First-principles data

We ran r2SCAN meta-GGA on an O atom (bonded to 1 In, 1 Ga and 1 Zn; 3.34 Å from the defect) at interstitial H (charge +1; as a hydroxyl; nearest metals Ga at 2.3 Å, Ga at 2.6 Å, In at 2.8 Å, In at 3.1 Å and In at 3.1 Å) in non-crystalline InGaZnO4 formed by cooling at 3 kelvin per picosecond (remark: not checked against measurements; a learned potential made the glass; without the cell's charged background, about 0.2 eV higher per unit of positive charge; with the core hole its sign may differ) and found that its O 1s binding energy shift in the initial-state approximation, relative to the O mean in the pristine film is 0.06 eV and its initial-state O 1s core-level binding energy shift relative to the same atom in the defect-free structure is 0.06 eV.
When an adlayer of N(CH3)2 on Si-terminated Mo5Si3(110) (1.01 nm² cell) is calculated with optB88-vdW//rev-vdW-DF2 (remark: not checked against measurements), the mean formation energy per adsorbate at 1.0 per nm², referenced to CH4(g), NH3(g) and H2(g) is 0.48 eV, the mean formation energy per adsorbate at 2.0 per nm², referenced to CH4(g), NH3(g) and H2(g) is 0.69 eV, the mean formation energy per adsorbate at 3.0 per nm², referenced to CH4(g), NH3(g) and H2(g) is 0.83 eV, the mean formation energy per adsorbate at 4.0 per nm², referenced to CH4(g), NH3(g) and H2(g) is 0.91 eV, the mean formation energy per adsorbate at 5.0 per nm², referenced to CH4(g), NH3(g) and H2(g) is 1.05 eV and the mean formation energy per adsorbate at 6.0 per nm², referenced to CH4(g), NH3(g) and H2(g) is 1.44 eV.